Mo₂CuRh in I4/mmm, No. 139 by r2SCAN meta-GGA => density of states N(E) averaged over approximately EF ± 0.2 eV 1.073 states/eV per atom, ⟨vF⟩ 3.451 10⁵ m/s, intraband plasma frequency ωp (isotropic average) 5.593 eV, intraband plasma energy for polarisation parallel to the basal plane 5.987 eV, intraband plasma frequency ωp (E ∥ c) 4.708 eV, direction-averaged ρλ 7.034 10⁻¹⁶ Ω m²
Zr₄PdAg in P4/mmm, No. 123 by HISS => density of states N(E) averaged over approximately EF ± 0.2 eV 0.394 states/eV per atom
BaCo₂Sb₂ in I4/mmm, No. 139, constrained to the BaRh₂Sb₂ lattice by r2SCAN meta-GGA => density of states N(E) averaged over approximately EF ± 0.2 eV 0.675 states/eV per atom, spin polarization near EF 10.24 %, highest spin magnetic moment among all atomic sites 0.839 μB
TaPt2 in Immm by rev-vdW-DF2 => density of states N(E) averaged over approximately EF ± 0.2 eV 0.521 states/eV per atom, ⟨vF⟩ 6.088 10⁵ m/s
Pd₈Te in I4/mmm, No. 139, +2% strain applied along the [001] axis by DFT-LDA => density of states N(E) averaged over approximately EF ± 0.2 eV 1.058 states/eV per atom
LaPdMnGe₂ in I-4m2, No. 119, under biaxial strain of +1% in the (110) plane by GGA-PBEsol => density of states N(E) averaged over approximately EF ± 0.2 eV 0.513 states/eV per atom, spin polarization near EF -0.50 %, highest spin magnetic moment among all atomic sites 3.399 μB, strain energy per atom 1.994 meV per atom, mean biaxial stress (tension positive) 1.679 GPa
Au₃Zn in I4/mmm, No. 139 by r2SCAN+SOC => density of states N(E) averaged over approximately EF ± 0.2 eV 0.300 states/eV per atom, ⟨vF⟩ 11.29 10⁵ m/s
TiCrC2 in R3m by DFT-LDA => density of states N(E) averaged over approximately EF ± 0.2 eV 0.079 states/eV per atom